MACE-MPA-0+D3(BJ) (machine-learned potential) gives ordered Hf0.5Zr0.5STe (P2/m, monoclinic) a cell volume per atom of 25.6 Å³ per atom.
BEEF-vdW gives FeCl3 (ferric chloride) (P1, triclinic) a theoretical maximum bandgap in the neighbourhood of the Fermi energy of 1.101 eV and a theoretical energy of the lowest unoccupied state relative to the highest occupied state of 1.101 eV.
DFT-PBEsol predicts that the (11-20) facet of BaGeOsO6 (P312, trigonal) (10.3 Å film) has a theoretical smallest direct gap of 0.413 eV.
DFT-PBEsol predicts that ordered In0.25Al0.75P0.75Sb0.25 (R3m, rhombohedral) has a formation energy from the elements of -0.32 eV per atom.
DFT-PBEsol predicts that a neutral Mg-on-Sc antisite (Mg_{Sc}) in MgSc2InN (P4/mmm, tetragonal) (30-atom cell, from the pure elements) has a defect formation energy of 1.49 eV.
PET-OMat-S (machine-learned potential) gives substitutional In on the Ag site (In_{Ag}) in BaLa3Ag4 (P4/mmm, tetragonal) (1 in 16) an energy of substitution of -0.62 eV.
DFT-r2SCAN gives Cs2GeBr4ClI (I4mm) a cell volume per atom of 36.5 Å³ per atom.
MACE-MPA-0 (machine-learned potential) gives the (001) facet of BiInO3 (bismuth indate) (Pnma, orthorhombic) (8.4 Å film) a surface energy of 0.74 J m-2.
BEEF-vdW gives a neutral Ti-on-Ag antisite in Ti2AgAl3 (P3m1) (24-atom cell) a density of states within about 0.4 eV of the Fermi energy of 0.817 states/eV per atom.
DFT-r2SCAN gives Al substituting for Ga in Mg3Ga (Pmmn) (1 in 8) an energy of substitution of 0.36 eV.
optB88-vdW predicts that the (10-10) facet of MnIr3Al2 (P-3m1, trigonal) (11.0 Å film) has a theoretical band gap of 0.00 eV.
DFT-r2SCAN gives the (100) facet of TaW5 (C2/m, monoclinic) (19.0 Å film) a surface energy of 4.32 J m-2.